Compound, Space group, Method, Result
cesium lead fluorocarbonate, P-6m2, r2SCAN, average high-frequency dielectric constant ε_∞ 3.16
AgYTe2, P-42_1m, r2SCAN, average high-frequency dielectric constant ε_∞ 9.70; mean static relative permittivity ε_s 17.2; average polar phonon energy 21 meV; mean phonon energy 12 meV
Cu2CdSiTeSe3, Cm, r2SCAN, average high-frequency dielectric constant ε_∞ 9.11
TaTiGaO6, P4_2nm, r2SCAN, average high-frequency dielectric constant ε_∞ 5.48
AlBi3O6, Cmc2_1, r2SCAN, average high-frequency dielectric constant ε_∞ 5.56
antiperovskite Sr3GeO, Pnma, r²SCAN+rVV10 and r²SCAN, average high-frequency dielectric constant ε_∞ 11.45
strontium tungsten oxide, Cmc2_1, r2SCAN, average high-frequency dielectric constant ε_∞ 4.57
Cu2Ga2Te3Se, C2, r²SCAN+rVV10 and r²SCAN, average high-frequency dielectric constant ε_∞ 11.16
In2Zn3S6, P3m1, r²SCAN+rVV10 and r²SCAN, average high-frequency dielectric constant ε_∞ 7.30
ordered SiSe0.5S1.5, Cm, r2SCAN, average high-frequency dielectric constant ε_∞ 4.10; mean static relative permittivity ε_s 5.3; average polar phonon energy 64 meV; mean phonon energy 35 meV
ordered Bi2Te1.5S1.5, R3m, r²SCAN+rVV10 and r²SCAN, average high-frequency dielectric constant ε_∞ 16.83
Hg3BeTe4, I-42m, r²SCAN+rVV10 and r²SCAN, average high-frequency dielectric constant ε_∞ 11.64
BiGeTe3, P-31m, r²SCAN+rVV10 and r²SCAN, average high-frequency dielectric constant ε_∞ 14.77
Ti3ZrBa4O12, I4mm, r2SCAN, average high-frequency dielectric constant ε_∞ 5.28
W2AcTmN6, C2/c, r2SCAN, average high-frequency dielectric constant ε_∞ 6.40; mean static relative permittivity ε_s 15.8; average polar phonon energy 54 meV; mean phonon energy 47 meV
ordered Hg0.5Zn0.5Te, I-42d, r²SCAN+rVV10 and r²SCAN, average high-frequency dielectric constant ε_∞ 10.34